crystal & symmetry & system & theory & result \\
\hline
ZrAuCu$_{4}$ & F$\bar{4}$3m, cubic & - & HISS & calculated band gap E$_{g}$ 0.00 eV \\
Ba2Pd2SiGe5 & Amm2 & - & BLYP & formation enthalpy -0.48 eV per atom \\
GeAsSe & Pnna, orthorhombic & biaxially strained by +3% in the (001) plane & DD-PBE0 & calculated min. direct gap 1.742 eV \\
CaHgIn$_{2}$F$_{10}$ & P$\bar{1}$, triclinic & - & PBEsol & total (electronic + ionic) dielectric constant 9.0 \\
YTi$_{2}$ & R$\bar{3}$m, rhombohedral & same cell size and shape as YSc$_{2}$ & HISS+SOC & electronic density of states near the Fermi level (within about 0.2 eV) 0.911 states/eV per atom; average v$_{F}$ 2.472 10⁵ m/s \\
H$_{4}$SnP$_{2}$F$_{2}$ & C2/m, monoclinic & - & r2SCAN+D3(BJ) & formation enthalpy -0.71 eV per atom \\
Zn$_{2}$CdGe$_{3}$As$_{6}$ & C2, monoclinic & - & r2SCAN & cell volume per atom 23.5 Å³ per atom \\
BaCu2As2 & P4/nmm & - & PBEsol & cell volume per atom 19.1 Å³ per atom \\